Calculated properties

* a-SiOCN containing 11 at.% H (Si40O40N18C10H14 cell), reaction Si-N + H2S → Si-SH + H-N of one molecule with one Si-N bond, at one 1.74 Å bond picked for a low transition state, with the attacked Si bonded to 1 O, 1 N and 2 C, and the leaving N to 1 H and 2 Si at angles of 113° and 121° to the bond: r2SCAN on r2SCAN+rVV10 geometries (remark: the same calculation in r2SCAN+rVV10 missed its lab check on reaction energies; the glass is a bond-switching model; the attacked bond doesn't fully break) energy of the product minus that of the free molecule plus the empty glass 0.53 eV
* CH3CH2OH* dissociation to CH2CH2OH* + H* on PF3/Mo(110) with 3.6 PF3 species/nm², 1.12 nm² cell: rev-vdW-DF2 (remark: not checked against measurements) reaction energy for separately adsorbed reactants and products -0.57 eV
* (100) silicon with a 2×1 dimer reconstruction and every dimer atom singly F-terminated, etch step (*Si)2(*SiF)SiF → the surface without it + SiF2(g) (SiF2 leaving, with its neighbour's F; doped with P; P in place of a subsurface Si, two bonds from the site), 1.18 nm² cell: HSE06-D3(BJ)//r2SCAN+rVV10 (remark: not checked against measurements; a state is metallic, and so sensitive to the k-mesh; its electronic state is in doubt) reaction energy (to the separated products, at the best site found) 4.24 eV
* reaction CH3OH* → CH3* + OH* on Ru(10-15) precovered with 2.4 Me-amd per nm², 1.69 nm² cell, Me-amd: N,N'-dimethylacetamidinate: r2SCAN+rVV10//rev-vdW-DF2 (remark: not checked against measurements) reaction energy for separately adsorbed reactants and products -0.99 eV
* elementary step Al(CH3)3Cl* + * → Al(CH3)2Cl* + CH3* on Ni(111): rev-vdW-DF2 (remark: this method puts whole depositions too far uphill; a bond is so stretched that an adsorbate may be little more than its pieces; a pose with a barely broken bond is lower) reaction energy for separately adsorbed reactants and products -0.33 eV
* reaction Ru(Me-amd)* → Ru(CH3NC(CH3)NCH2)* + H* on Al/Ru-terminated RuAl(110), Me-amd: N,N'-dimethylacetamidinate: optB88-vdW//rev-vdW-DF2 (remark: this method puts whole depositions too far uphill) reaction energy for separately adsorbed reactants and products -0.26 eV
* (0001)-oriented beta-Si3N4 with surface concentrations of 6.0 NH2/nm2 and 6.0 NH/nm2, reaction N-H* + N-InMe2* → (N)2InMe* + CH4 (later ligand exchange; following N-H* + InMe3 → N-InMe2* + CH4; the grafted In is bonded to one N and two NH2 of the surface), 1.50 nm² cell: RPBE//r2SCAN+rVV10 (remark: not checked against measurements) reaction energy ΔE with the products at infinite separation -0.93 eV, ΔE_rxn to the adsorbed products, prior to product desorption -0.84 eV, gaseous product desorption energy -0.09 eV
* reaction Rh(cod)(Cp)* → Rh(Cp)* + cod* on Rh(100), cod: 1,5-cyclooctadiene: RPBE//rev-vdW-DF2 (remark: this method puts whole depositions too far uphill) reaction energy for separately adsorbed reactants and products -0.95 eV
* CH3CH(CH3)NCCH2* → CH3C(CH3)NCCH2* + H* on the Ni/Si-terminated NiSi(010) surface (lattice parameters b < a < c): RPBE//rev-vdW-DF2 (remark: not checked against measurements) reaction energy for separately adsorbed reactants and products 0.27 eV
* hydrogen-terminated germanium (110) with one Ge-H bond per top-layer atom, etch step (*Ge)(*GeH)2Ge• + ClF3(g) → (*Ge)(*GeH)2GeF + ClF2(g) (the dangling bond taking F from ClF3), 1.36 nm² cell: rev-vdW-DF2//r2SCAN+rVV10 (remark: not checked against measurements; other bonds change too) E(adsorbed products) − E(separated reactants) -4.56 eV
* the reaction CH2CNH* → CH2CN* + H* on Co/Si-terminated CoSi2(110): rev-vdW-DF2 (remark: not checked against measurements) reaction energy for separately adsorbed reactants and products 0.51 eV
* *CH2CC → *CHCC + *H on the Si/Ti-terminated Ti5Si3(0001) facet: rev-vdW-DF2 (remark: not checked against measurements; the program warned about an electronic state) reaction energy for separately adsorbed reactants and products -1.16 eV
* reaction Pt(CH3)2(cod)* + O* → Pt(CH3)2* + cyclo[CH(O)CH2CH2CHCHCH2CH2CH]* on Pt(111), cod: 1,5-cyclooctadiene: r2SCAN+rVV10//rev-vdW-DF2 (remark: this method puts whole depositions too far uphill) reaction energy for separately adsorbed reactants and products -0.24 eV
* bond scission of adsorbed CHCHCHCC that gives CHCHCC* and CH* on the Al-terminated (10-11) surface of Ni2Al3: optB88-vdW//rev-vdW-DF2 (remark: not checked against measurements) reaction energy for separately adsorbed reactants and products -0.58 eV
* α-cristobalite SiO2(101) with 4.9 single silanols per nm², reaction O-AlMe(OiPr)* + H2O → O-AlMe(OH)* + iPrOH (co-reactant's ligand exchange; following O-H* + AlMe2(OiPr) → O-AlMe(OiPr)* + CH4; the grafted Al is bonded to one O and one OH of the surface), 1.63 nm² cell: r2SCAN+rVV10 (remark: not checked against measurements) final-state energy with the by-product desorbed, referenced to the isolated reactants 0.52 eV, reaction energy from separated reactants to separated products at the most favorable site found 0.15 eV, ΔE_rxn from separated reactants to products still adsorbed on the surface -0.83 eV, gaseous product desorption energy 1.36 eV
* the reaction CH3C(CH)NC(CH2)NC(CH2)CH3* → CH3C(CH)NC(CH2)NC(CH2)CH2* + H* on Al/Cu-terminated η2-CuAl(001) (axes b < c < a): RPBE//rev-vdW-DF2 (remark: not checked against measurements) reaction energy for separately adsorbed reactants and products 0.70 eV
* N2H4* dissociation to NH2NH* + H* on PF3/Ir(111) with 2.9 PF3 species/nm², 1.03 nm² cell: r2SCAN+rVV10//rev-vdW-DF2 (remark: not checked against measurements) reaction energy for separately adsorbed reactants and products -0.29 eV
* GaN(000-1) with adsorbed H, reaction GaCl3(g) + H* → GaCl2* + HCl(g) (exchange with a surface group; the molecule's Cl atom bonds to the surface group's H atom, and the rest of the molecule stays on the surface) at a surface N atom, H on three top atoms in four, 1.05 nm² cell: ωB97M-V//r2SCAN+rVV10 (remark: not checked against measurements) energy change on going from the separated reactants to the separated products -0.26 eV
* reaction of adsorbed NiCl2 with adsorbed hydrogen to form adsorbed NiCl and adsorbed HCl on Al/Ni-terminated NiAl(110) carrying 12.8 preadsorbed H atoms per nm², 0.94 nm² cell: optB88-vdW//rev-vdW-DF2 (remark: this method puts whole depositions too far uphill; the layer rearranges into a higher form than its reference, and a lower one may exist) reaction energy for separately adsorbed reactants and products 0.87 eV
* silicon-rich amorphous SiN:H containing 13 at.% hydrogen (modeled as Si52N56H16), reaction Si-N + HBr → Si-Br + H-N of one molecule with one Si-N bond, at one 1.75 Å bond picked as typical, with the attacked Si bonded to 1 H and 3 N, and the leaving N to 3 Si at angles of 108° and 133° to the bond: r2SCAN on r2SCAN+rVV10 geometries (remark: the same calculation in r2SCAN+rVV10 missed its lab check on reaction energies; the glass is a bond-switching model) energy of the product minus that of the free molecule plus the empty glass 0.85 eV
* otherwise uncovered AlAs(110), reaction CH3* → CH2* + H* (decomposition of an adsorbed fragment; the group's H moves to a surface Al atom that is two bonds from its site, and its C atom bonds to a surface As atom that is bonded to its site) at two bonded surface atoms (Al-CH3 and As-H), 1.36 nm² cell: HSE06-D3(BJ)//r2SCAN+rVV10 (remark: not checked against measurements) E_rxn 1.28 eV
* amorphous LaAlO3, reaction La-O + HBr → La-Br + H-O of one molecule with one La-O bond, at one 2.79 Å bond picked for a low transition state, with the attacked La bonded to 6 O, and the leaving O to 4 La at angles of 87°, 127° and 130° to the bond: r2SCAN+rVV10 (remark: this method missed its lab check on reaction energies; a learned potential made the glass; other bonds change too; the search is unsure in glasses with a metal; the molecule falls apart with no barrier; the attacked bond doesn't fully break) energy of the product minus that of the free molecule plus the empty glass -1.04 eV
* Ta(CH3OH)(CH3O)2(NH2)* → Ta(CH3O)2(NH2)* + CH3OH* on TaN(10-11) (ε phase, N-term.): rev-vdW-DF2 (remark: this method puts whole depositions too far uphill) reaction energy for separately adsorbed reactants and products -0.65 eV
* the reaction Al(CH3)3* → Al(CH3)2* + CH3* on Al/Rh-terminated RhAl(110) precovered with 15.8 Rh per nm², 1.01 nm² cell: r2SCAN+rVV10//rev-vdW-DF2 (remark: this method puts whole depositions too far uphill; a bond is so stretched that an adsorbate may be little more than its pieces; an adsorbed state may be short-lived; it may split as it lands) reaction energy for separately adsorbed reactants and products -0.18 eV